DFT results

gaseous Ru(allyl)I(CO)⁺, doublet, cation of: (allyl)(carbonyl)iodoruthenium by ωB97X-D3(BJ) => zero-point energy 2.222 eV
reaction MoH2(cyclo[CCHCHCHCH])(Cp)* → MoH2(Cp)* + cyclo[CCHCHCHCH]* on Mo(110) by optB88-vdW//rev-vdW-DF2 (remark: the same calculation in rev-vdW-DF2 missed its lab check) => activation barrier from the adsorbed reactant 0.75 eV
FSG dielectric (SiOF) with [F] = 7 at.% (Si36F8O68), reaction Si-F + H2 → Si-H + HF of one molecule with one Si-F bond, at one 1.58 Å bond picked as typical, with the attacked Si bonded to F at 1.58, O at 1.61, O at 1.61 and O at 1.61 Å, and the leaving F to 1 Si by r2SCAN on r2SCAN+rVV10 geometries (remark: not checked against measurements; the glass is a bond-switching model) => energy of the molecule beside the bond before it reacts (relative to the free gas and the empty glass) -0.04 eV
bare (111)-oriented Cu2O surface, ordered monolayer of the carboxylic acid C11H5F17O2 (R-COOH → RCOO* + H*, R = 1H,1H,2H,2H-perfluorodecyl, H* on a surface anion), 1.61 molecules per nm², 1 per cell by optB88-vdW on rev-vdW-DF2 geometries (remark: not checked against measurements; a non-stoichiometric surface may be more stable; protons moved, so the layer isn't quite the equation's product; includes a rearrangement of the surface; the reference surface relaxed to a lower form) => reaction energy per molecule (from the uncoated surface and the gas, negative if favourable) -2.61 eV
tetragonal WSi2 (I4/mmm) by DFT-r2SCAN (remark: not checked against measurements) => share of the Fermi surface area (closed electron pockets) 50 %, share of the Fermi surface area (closed hole pockets) 50 %
gas-phase reaction ScCl3 → ScCl2 + Cl by a collision-limit estimate on ωB97M(2)//PBE0-D3(BJ) with Lindemann falloff (remark: not checked against measurements) => log10 of an upper bound on the rate constant in s⁻¹ (300 °C, in 100 Pa of N2) -30.8
a-InGaZnO4 model prepared by cooling at 270 K/ps, O atom (bonded to 1 In, 1 Ga and 2 Zn; to 1 In, 1 Ga and 1 Zn without the defect; 3.99 Å from the defect) at interstitial H (charge +1; as a hydroxyl; nearest metals Zn at 2.3 Å, Zn at 2.4 Å, Ga at 2.5 Å, Ga at 2.8 Å and In at 3.2 Å) by DFT-r2SCAN (remark: such values missed their lab check; a learned potential made the glass) => quadrupole coupling C_Q of ¹⁷O 3.80 MHz, field-gradient asymmetry η 0.74
reaction Co(CO)3(NO)(g) + Si2H6(g) → CoSi2(s) + 3 CO(g) + 1/2 H2(g) + NH3(g) + H2O(g) by RPBE//rev-vdW-DF2 (remark: this method missed its lab check, putting depositions too far uphill) => electronic reaction energy -1.95 eV, reaction free energy with each gas at 1 bar (200 °C) -3.79 eV, reaction free energy with each gas at 1 bar (300 °C) -4.21 eV, reaction free energy with each gas at 1 bar (400 °C) -4.63 eV
amorphous 2:1:2 indium-gallium-zinc oxide, O atom (bonded to 1 In and 3 Zn; 3.34 Å from the defect) at an O vacancy (charge +2; the missing O was bonded to 1 In, 1 Ga and 1 Zn; nearest metals Zn at 2.3 Å, Ga at 2.7 Å, In at 3.0 Å, In at 3.1 Å and Ga at 3.4 Å) by DFT-r2SCAN (remark: not checked against measurements; a learned potential made the glass; without the cell's charged background, about 0.2 eV higher per unit of positive charge; with the core hole its sign may differ) => initial-state O 1s binding-energy shift (relative to its element's mean in the defect-free film) 0.19 eV, initial-state O 1s binding-energy shift (relative to the same atom without the defect) 0.13 eV
Zn-Mo codoped zincblende GaN with 12.5% and 4.17% of the cations replaced, respectively, stress-free, one quasi-random Ga40Zn6Mo2N48 cell by r2SCAN+rVV10 => effective coordination number of N 3.9, mean bond length of N 1.947 Å
wurtzite-type Ga0.75Sc0.25N with gadolinium substituted on 4.17% of the cation sites, stress-free, one quasi-random Ga34Sc12Gd2N48 cell, single domain by DFT-r2SCAN (remark: not checked against measurements) => piezoelectric constant e33 1.57 C/m², piezoelectric constant e31 -0.50 C/m², piezoelectric constant e15 -0.26 C/m², piezoelectric constant e31,f of a clamped film -1.24 C/m²
HCl adsorbed on NH2/NH3-terminated GaN(0001), 3 NH2 and 1 NH3 per 4 top Ga atoms, coverage 0.95 per nm², intact by r2SCAN+rVV10 (remark: the slab has an unscreened polarization field; at best metastable, as a reacted form is lower in r2SCAN+rVV10) => shortest nonbonded distance from adsorbate Cl to surface N 3.18 Å, largest change in Cl-H bond length on adsorption 0.004 Å